Calculated properties

1. orthorhombic Au₂V [Cmcm], biaxially strained by -1% in the (001) plane: HSE06 net magnetic moment 0.00 μB/atom
2. cubic Fe₃CrTe₄ [P-43m]: CHGNet 0.3.0 (machine-learned potential) volume 21.3 Å³/atom
3. hexagonal PdZrGe [P6₃mc]: r²SCAN volume 17.8 Å³/atom
4. trigonal GaInY₂C₂O₂ [P3m1]: PBEsol volume 14.4 Å³/atom